DFT results

formula & theory & minimum adsorbate–surface W–Si distance [Å] & d$_{min}$(W_ads-W_surf) [Å] & minimum adsorbate–surface I–Si distance [Å] & longest W-I bond length in the adsorbate [Å] \\
\hline
WI3 adsorbed on Si-terminated tetragonal WSi2(112) & rev-vdW-DF2 & 2.49 & 3.20 & 2.59 & 3.01 \\